{"compound": "a-Si2N2O with coverages of 1.7 nm⁻² for NH2, 3.4 nm⁻² for OH and 3.4 nm⁻² for NH", "system": "etch step (*NH)(*O)SiF2 + H2O(g) → (*NH)SiF2(OH) + *OH (H2O breaking the Si-O back bond; once the site has reacted with 1 HF), reacting Si with initial Si–F 1.58, 1.60 Å, Si–O 1.62 Å and Si–N 1.68 Å, 1.62 Å bond cleaved, 1.18 nm² supercell", "method": "HSE06-D3(BJ)//r²SCAN+rVV10", "remark": "r2SCAN+rVV10 missed its lab check on barriers; a higher saddle may lie on the way; its edge-sharing tetrahedra may be unusually reactive; one patch of a glass that a learned potential made; one site of one small amorphous model; the surface is metastable, as it has a lower form", "activation barrier (from the adsorbed state) [eV]": 1.88}
{"compound": "SiF2(OH)2 + H2O → SiF(OH)3 + HF (gas-phase protonolysis)", "method": "transition-state theory with Eckart tunneling on r²SCAN-D4//ωB97X-D3(BJ)", "remark": "the same calculation in ωB97M-V missed its lab check on rates", "log10 of the rate constant in cm³ molecule⁻¹ s⁻¹ (100 °C, high-pressure limit)": -25.9, "log10 of the rate constant in cm³ molecule⁻¹ s⁻¹ (200 °C, high-pressure limit)": -23.6, "log10 of the rate constant in cm³ molecule⁻¹ s⁻¹ (300 °C, high-pressure limit)": -22.0, "log10 of the rate constant in cm³ molecule⁻¹ s⁻¹ (400 °C, high-pressure limit)": -20.9}
{"compound": "cluster of 5 Ti atoms on the clean rutile TiO2(110) surface", "system": "unreacted adsorbed state", "method": "r²SCAN+rVV10", "remark": "this method missed its lab check; rests on an intact structure that is metastable against reacting with the surface; depends on the slab's thickness", "energy of the heaped or upright form less the flat-lying form [eV]": -0.71}
{"compound": "alpha-gallium(III) nitride", "system": "complex formed by a substitutional Mg impurity at the Ga site and a substitutional Li impurity at the Ga site, spin-polarized, total moment 2 μB at charge state +1 and 1 μB at charge state 0", "method": "DD-r²SCAN", "remark": "the same atoms are lower as another defect; such barriers missed their lab check, and real ones can be far lower", "classical capture barrier from the configuration-coordinate curves (electron capture at charge +1) [eV]": 0.87}
{"compound": "Sn_Ga near the a-Al2O3/a-InGa3Zn2O8 interface", "system": "0.7 Å into the amorphous InGa3Zn2O8 from interface 1, at a site bonded to 4 O, Fermi level at the VBM of amorphous InGa3Zn2O8, against grey Sn and α-Ga", "method": "HISS", "remark": "one site in one model; a hybrid's energy for a metal is a doubtful reference; not checked against measurements", "formation energy (charge +1) [eV]": -1.80, "formation energy (charge 0) [eV]": 2.23}
{"compound": "amorphous Ga-Zn-O with Ga:Zn = 5:1", "system": "O atom (bonded to 3 Ga; 2.81 Å from the defect) at an O vacancy (charge 0; the missing O was bonded to 3 Ga; nearest metals Ga at 1.4 Å, Ga at 1.6 Å, Ga at 2.6 Å, Ga at 3.3 Å and Ga at 3.3 Å)", "method": "r²SCAN", "remark": "such values missed their lab check; a learned potential made the glass; includes a lasting rearrangement of the glass", "quadrupole coupling C_Q of ¹⁷O [MHz]": 5.98, "field-gradient asymmetry η": 0.58}
{"compound": "Re-substituted 2H-MoS2 (P63/mmc, 4.17% of Mo replaced, N_Re = 7.7×10²⁰ cm⁻³)", "system": "layered crystal in bulk form, neutral dopant superlattice, r2SCAN+rVV10 cell parameters of the undoped host, SOC excluded", "method": "HSE06 on r²SCAN+rVV10 geometries", "remark": "this method missed its lab check; the sampled k-points may miss some valleys", "optical effective mass (undoped host with as many electrons in jellium) [m_e]": 0.655, "unscreened plasma energy (undoped host with as many electrons in jellium) [eV]": 1.27}
{"compound": "F-43m GaAs containing 6.9×10²⁰ cm⁻³ of B_Ga defects (3.12% of Ga sites)", "system": "periodic neutral impurities, r2SCAN lattice of the undoped host, spin-orbit coupling neglected", "method": "TASK on r²SCAN geometries", "remark": "not checked against measurements", "shift of the valence band edge on doping (aligned at the host's cores) [eV]": 0.006, "spectral weight kept by the valence band edge [%]": 98, "share of the valence band edge on B [%]": 0.4, "shift of the conduction band edge on doping (aligned at the host's cores) [eV]": -0.150, "spectral weight kept by the conduction band edge [%]": 82, "share of the conduction band edge on B [%]": 4.3}
{"compound": "Ti3AlC(001)/amorphous HfO2/Ti3AlC(001)", "system": "Al atom (bonded to 8 Ti at 2.69 to 3.12 Å, 1 Hf at 2.79 Å and 1 La at 3.18 Å; bonded to the added La; in the electrode's outer plane) at La on Hf's site (2.7 Å into the amorphous HfO2 from the electrode's outer plane) in a stack", "method": "LAK ΔSCF on r²SCAN geometries", "remark": "atoms' shifts narrowly missed their lab check; one small model of the interface; the stack's own moments are left out; the frozen core made Al's shifts 12% off in test molecules", "core-level Al 2p binding-energy shift (relative to the same atom without the defect) [eV]": -0.07}
{"compound": "Σ13 (320)[001] symmetric tilt grain boundary in fcc Cu", "system": "uniaxial tension normal to the boundary at 0 K, in-plane lattice fixed, 50-site bicrystal, narrowest width 3.6 Å, boundary spacing 13 Å", "method": "GGA-PBEsol", "remark": "not checked against measurements", "change in the ideal tensile strength from the perfect crystal's (that being pulled the same way in its smallest cell) [%]": -13.7}
{"compound": "hydroxylated monoclinic HfO2(-111) surface (2.3 terminal OH/nm², 2.3 bridging OH/nm²)", "system": "C atom (in C4H10Ga; bonded to 3 H and C; 2.0 Å above the adsorbate-free surface's top heavy atom) of the adsorbed product of the step O-H* + GaEt3 → O-GaEt2* + C2H6, at a coverage of 0.76/nm²", "method": "PBEsol ΔSCF on r²SCAN+rVV10 geometries", "remark": "not checked against measurements; the product may have lower forms", "core-level C 1s binding-energy shift (relative to C bonded to 3 H and C in gaseous GaEt3) [eV]": -0.83}
{"compound": "aqueous cleavage of the Si-O bond of Si-OH at a corner of the cube Si8O12, whose other corners bear H (a cluster model of SiO2) by HF2⁻", "system": "3 additional explicit H₂O, etchant at 1 mol L⁻¹, associative reaction path", "method": "r²SCAN-D4/SMD//B3LYP-D4", "remark": "this method missed its lab check", "Gibbs energy of the product complex relative to the separated reactants (25 °C) [kJ/mol]": 33.6}
{"compound": "alpha-aluminium oxide", "space_group": "R-3c", "system": "substitutional Mo impurity at the Al site, N↑ − N↓ equivalent to 0 μB at q = -3 and 1 μB at q = -4, higher-lying local minimum at q = -3", "method": "r²SCAN", "remark": "a lower electronic state was found; an unsure charge correction; such barriers missed their lab check, and real ones can be far lower", "classical capture barrier from the configuration-coordinate curves (electron capture at charge -3) [eV]": 0.05, "Marcus capture barrier (electron capture at charge -3) [eV]": 0.05}
{"compound": "gas-phase oxidative addition MoHCp(CO)2 + CH3CH2I → MoH(C2H5)CpI(CO)2", "method": "PW6B95-D3(BJ)//ωB97X-D3(BJ)", "remark": "the same calculation in ωB97M-V missed its lab check on transition metals' reaction enthalpies", "reaction enthalpy at 298 K [kJ/mol]": -132.7}
{"compound": "amorphous 2:3:1 indium-gallium-zinc oxide", "system": "O atom (bonded to 1 In and 2 Ga; 3.89 Å from the defect) at an O vacancy (charge +2; the missing O was bonded to 1 In and 2 Ga; nearest metals Ga at 2.3 Å, Ga at 2.4 Å, In at 2.6 Å, Zn at 2.8 Å and Ga at 3.1 Å)", "method": "LAK on r²SCAN geometries", "remark": "such values missed their lab check; a learned potential made the glass; includes a lasting rearrangement of the glass", "quadrupole coupling C_Q of ¹⁷O [MHz]": 4.21}
{"compound": "glassy Ga2O3", "system": "reaction Ga-O + H2S → Ga-SH + H-O of one molecule with one Ga-O bond, single 1.91 Å bond picked for low TS energy, attacked Ga 5-fold coordinated by O, leaving O 3-fold coordinated by Ga with its other bonds at 120° and 121° to this one", "method": "PBE0-D3(BJ) on r²SCAN+rVV10 geometries", "remark": "a learned potential made the glass; the attacked bond doesn't fully break", "calculated gap of the cell at Γ (at the transition state) [eV]": 3.33, "calculated gap of the cell at Γ (in the product) [eV]": 3.68}
{"compound": "sixth transition state in the aqueous cleavage of the Ge-O bond of GeF3-OSi(OH)3 (a cluster model of a silicate of Ge) by OH⁻", "system": "3 further explicit waters, etchant at 1 mol/L, associative path; at this point: Ge-O breaks", "method": "ωB97M-V/SMD//B3LYP-D4", "Ge-O Wiberg bond order (bond to the leaving group)": 0.08, "intrinsic atomic orbital charge on the central Ge [e]": 1.83, "intrinsic atomic orbital charge on the leaving O [e]": -0.91}
{"compound": "hydroxylated (101) face of α-cristobalite SiO2 with 4.9 OH nm⁻² present as single silanols", "system": "band of the bend of CH bonded to two C and Ru (mixed with the C-C stretch of CH bonded to two C and Ru; the 4th highest in wavenumber of 5 such; one mode per cell) at the reacting site before the step O-Ru(C5H5)* + H2O → O-Ru(OH)* + CpH (earlier: RuCp2 binds at O-H and loses Cp as CpH), cell covering 1.6 square nanometres", "method": "GGA-PBEsol", "remark": "not checked against measurements", "infrared intensity (per cell, field normal to the surface) [km/mol]": 0.6}
{"compound": "Si(NH2)(OH)2-NH2 + HO2⁻ (O-O intact) in aqueous solution, Si-N bond cleavage (silicon nitride cluster model)", "system": "3 additional explicit H₂O, etchant at 1 mol L⁻¹, associative reaction path", "method": "ωB97M-V/SMD//B3LYP-D4", "remark": "this method missed its lab check", "electronic energy of the reactant complex relative to the separated reactants [kJ/mol]": -58.8, "electronic energy of the first transition state relative to the separated reactants (Si-O forms) [kJ/mol]": -24.5, "electronic energy of the first intermediate relative to the separated reactants (adduct) [kJ/mol]": -60.2, "electronic energy of the second transition state relative to the separated reactants (2 H transfers) [kJ/mol]": -32.5, "electronic energy of the second intermediate relative to the separated reactants (adduct) [kJ/mol]": -72.2, "electronic energy of the third transition state relative to the separated reactants (Si-N breaks) [kJ/mol]": -57.1}
{"compound": "orthorhombic TaIr", "space_group": "Pmma", "method": "HSE", "remark": "not checked against measurements; the lattice has imaginary phonons at 295 K in one or more functionals", "ballistic conductance per area (across the (001) plane) [×10¹⁵ S/m²]": 0.709, "ballistic conductance per area (across the (100) plane) [×10¹⁵ S/m²]": 0.611, "ballistic conductance per area (across the (010) plane) [×10¹⁵ S/m²]": 0.955, "ballistic conductance per area (across the (110) plane) [×10¹⁵ S/m²]": 0.953, "ballistic conductance per area (across the (101) plane) [×10¹⁵ S/m²]": 0.709, "ballistic conductance per area (across the (011) plane) [×10¹⁵ S/m²]": 0.957}
{"compound": "macedonite (lead titanium oxide)", "system": "substitutional Re impurity at the Ti site", "method": "r²SCAN with HSE06 band edges", "remark": "spin-orbit coupling matters here, and is left out; less sure for a partly filled d or f shell; the host's gap is unsure", "transition level above valence band (+3/+2) [eV]": 1.22, "transition level below conduction band (+3/+2) [eV]": 1.83, "transition level above valence band (+2/+1) [eV]": 1.58, "transition level below conduction band (+2/+1) [eV]": 1.47, "transition level above valence band (+1/0) [eV]": 1.82, "transition level below conduction band (+1/0) [eV]": 1.23}
{"compound": "amorphous In-Zn-O with In:Zn = 1:2", "system": "O atom (bonded to 2 In and 2 Zn at 1.92 to 2.21 Å), no defects, quench #7", "method": "LAK on r²SCAN geometries", "remark": "such values missed their lab check; a learned potential made the glass", "quadrupole coupling C_Q of ¹⁷O [MHz]": -1.33}
{"compound": "ZrF4(-111) in the β phase", "system": "ligand transfer F* + Al(C2H5)3 → C2H5* + AlF(C2H5)2, which hands C2H5 to a top Zr atom (originally bonded to 6 F), simulation cell with a 1.80 nm² cross-section parallel to the surface", "method": "rev-vdW-DF2//r²SCAN+rVV10", "remark": "r2SCAN+rVV10 missed its lab check on barriers; a higher saddle may lie on the way; a lower path may exist; a more strongly bound state lies off this path", "overall barrier (largest rise from any state to a later one, desorption included) [eV]": 0.95}
{"compound": "adsorbate-free Al(111)", "system": "surface Al atom (bonded to 6 Al, and to Cl of the adsorbate; 0.3 Å above the adsorbate-free surface's top heavy atom) beside the adsorbed product of the step TaCl5 → TaCl4* + Cl*, at a coverage of 0.91/nm²", "method": "PBEsol ΔSCF on r²SCAN+rVV10 geometries", "remark": "its lab check passed, but had no case like this; the product may have lower forms", "core-level Al 2p3/2 binding energy (from the Fermi level, calibrated to one measured line) [eV]": 73.04, "core-level Al 2p3/2 binding-energy shift (relative to the substrate's own line) [eV]": 0.40}